Computed values

Calculations on the (001) facet of HfTi5In6 [Immm, No. 71] (film 6.3 angstroms in thickness) with r²SCAN+SOC yield a density of states within about 0.2 eV of the Fermi level of 1.278 states/eV per atom. With HSE06, we obtain for the (110) facet of Ba2Zn [I4/mmm, No. 139] (film 5.7 angstroms in thickness) a density of states within about 0.2 eV of the Fermi level of 1.048 states/eV per atom. With r²SCAN, we obtain for the (100) facet of Ti3AuAl2 [Cmmm, No. 65] (film 5.8 angstroms in thickness) a density of states within about 0.2 eV of the Fermi level of 1.139 states/eV per atom. Calculations on the (010) facet of TiRuSi [Pnma, No. 62] (film 3.9 angstroms in thickness) with r²SCAN+D3(BJ)+SOC yield a density of states within about 0.2 eV of the Fermi level of 0.644 states/eV per atom.